r²SCAN and HSE06 gives Sr2MnN3 (space group No. 2) an ion-clamped dielectric constant of 5.96, an ionic part of the relative permittivity of 12.8, an index of refraction of 2.44, a double refraction of 0.396, a sub-bandgap reflectance of 0.175 and a high-frequency polarizability α_∞ of 13.8 Å³ per formula unit. HSE predicts that CaBiO2Cl (space group No. 11) has an ion-clamped dielectric constant of 3.65, an index of refraction of 1.91, a double refraction of 0.138, a sub-bandgap reflectance of 0.098 and a high-frequency polarizability α_∞ of 11.1 Å³ per formula unit. HSE gives SrCu2F8 (space group No. 12) an ion-clamped dielectric constant of 2.44, an index of refraction of 1.56, a double refraction of 0.255, a sub-bandgap reflectance of 0.048 and a high-frequency polarizability α_∞ of 11.7 Å³ per formula unit. HSE predicts that KBPO4F (space group No. 9) has an ion-clamped dielectric constant of 2.21, an index of refraction of 1.49, a double refraction of 0.029, a sub-bandgap reflectance of 0.038 and a high-frequency polarizability α_∞ of 7.06 Å³ per formula unit. r²SCAN+U and HSE06 predicts that CaCrF4 (space group No. 140) has an ion-clamped dielectric constant of 2.29, an ionic part of the relative permittivity of 4.64, an index of refraction of 1.51, a double refraction of 0.004, a sub-bandgap reflectance of 0.042 and a high-frequency polarizability α_∞ of 5.57 Å³ per formula unit. HSE predicts that Y2FeCrO6 (space group No. 14) has an ion-clamped dielectric constant of 4.81, an index of refraction of 2.19, a double refraction of 0.047, a sub-bandgap reflectance of 0.140 and a high-frequency polarizability α_∞ of 14.9 Å³ per formula unit. r²SCAN gives Mg3HgS4 (space group P-43m) an ion-clamped dielectric constant of 4.62, an ionic part of the relative permittivity of 3.87, an index of refraction of 2.15, a double refraction of 0.000, a sub-bandgap reflectance of 0.133 and a high-frequency polarizability α_∞ of 24.5 Å³ per formula unit. r²SCAN+rVV10 and HSE06 predicts that IrF5 (space group No. 15) has an ion-clamped dielectric constant of 3.06, an ionic part of the relative permittivity of 1.02, an index of refraction of 1.75, a double refraction of 0.200, a sub-bandgap reflectance of 0.074 and a high-frequency polarizability α_∞ of 7.34 Å³ per formula unit. r²SCAN+rVV10 and HSE06 predicts that 2H-LaBr2 has an ion-clamped dielectric constant of 5.94, an ionic part of the relative permittivity of 1.96, an index of refraction of 2.44, a double refraction of 0.773, a sub-bandgap reflectance of 0.175 and a high-frequency polarizability α_∞ of 14.9 Å³ per formula unit. HSE predicts that Mg3NF3 (space group Pm-3m) has an ion-clamped dielectric constant of 2.59, an index of refraction of 1.61, a double refraction of 0.000, a sub-bandgap reflectance of 0.054 and a high-frequency polarizability α_∞ of 6.14 Å³ per formula unit. r²SCAN predicts that Sn(SeO3)2 (space group P21/c) has an ion-clamped dielectric constant of 3.35, an ionic part of the relative permittivity of 5.45, an index of refraction of 1.83, a double refraction of 0.141, a sub-bandgap reflectance of 0.086 and a high-frequency polarizability α_∞ of 14.2 Å³ per formula unit. HSE gives Mg2Si2As3P (space group No. 5) an ion-clamped dielectric constant of 8.22, an index of refraction of 2.87, a double refraction of 0.057, a sub-bandgap reflectance of 0.233 and a high-frequency polarizability α_∞ of 30.7 Å³ per formula unit. HSE predicts that SrZnMnF6 (space group No. 149) has an ion-clamped dielectric constant of 2.10, an index of refraction of 1.45, a double refraction of 0.025, a sub-bandgap reflectance of 0.034 and a high-frequency polarizability α_∞ of 8.50 Å³ per formula unit. r²SCAN and r²SCAN+rVV10 gives TlTmS2 (space group No. 166) an ion-clamped dielectric constant of 6.69, an ionic part of the relative permittivity of 15.3, an index of refraction of 2.59, a double refraction of 0.139, a sub-bandgap reflectance of 0.196 and a high-frequency polarizability α_∞ of 15.6 Å³ per formula unit. HSE predicts that Ti2Ni2GaSb (space group No. 122) has an ion-clamped dielectric constant of 20.6, an index of refraction of 4.54, a double refraction of 0.008, a sub-bandgap reflectance of 0.408 and a high-frequency polarizability α_∞ of 20.0 Å³ per formula unit. HSE gives MgV2O6 (space group No. 15) an ion-clamped dielectric constant of 3.47, an index of refraction of 1.86, a double refraction of 0.219, a sub-bandgap reflectance of 0.091 and a high-frequency polarizability α_∞ of 13.1 Å³ per formula unit. HSE gives LaSiTe3 (space group No. 14) an ion-clamped dielectric constant of 8.91, an index of refraction of 2.99, a double refraction of 0.044, a sub-bandgap reflectance of 0.248 and a high-frequency polarizability α_∞ of 27.8 Å³ per formula unit. HSE predicts that Yb2Ge2O7 (space group Fd-3m) has an ion-clamped dielectric constant of 3.94, an index of refraction of 1.98, a double refraction of 0.000, a sub-bandgap reflectance of 0.109 and a high-frequency polarizability α_∞ of 14.0 Å³ per formula unit. HSE predicts that Zn3GaRhO6 (space group R3m) has an ion-clamped dielectric constant of 4.35, an index of refraction of 2.08, a double refraction of 0.172, a sub-bandgap reflectance of 0.124 and a high-frequency polarizability α_∞ of 15.5 Å³ per formula unit. r²SCAN gives baddeleyite-type NbON (space group P21/c) an ion-clamped dielectric constant of 9.39, an ionic part of the relative permittivity of 20.4, an index of refraction of 3.06, a double refraction of 0.316, a sub-bandgap reflectance of 0.258 and a high-frequency polarizability α_∞ of 5.65 Å³ per formula unit. r²SCAN gives Na3AuO2 (space group No. 136) an ion-clamped dielectric constant of 3.16, an ionic part of the relative permittivity of 3.91, an index of refraction of 1.78, a double refraction of 0.087, a sub-bandgap reflectance of 0.078 and a high-frequency polarizability α_∞ of 10.6 Å³ per formula unit. r²SCAN gives Er2HfS5 (space group No. 62) an ion-clamped dielectric constant of 8.00, an ionic part of the relative permittivity of 9.98, an index of refraction of 2.83, a double refraction of 0.046, a sub-bandgap reflectance of 0.228 and a high-frequency polarizability α_∞ of 26.5 Å³ per formula unit. HSE predicts that MgB2C2 (space group Cmce) has an ion-clamped dielectric constant of 7.88, an index of refraction of 2.81, a double refraction of 0.680, a sub-bandgap reflectance of 0.225 and a high-frequency polarizability α_∞ of 7.90 Å³ per formula unit. HSE predicts that CsSrF3 (space group Pm-3m) has an ion-clamped dielectric constant of 2.11, an index of refraction of 1.45, a double refraction of 0.000, a sub-bandgap reflectance of 0.034 and a high-frequency polarizability α_∞ of 6.96 Å³ per formula unit.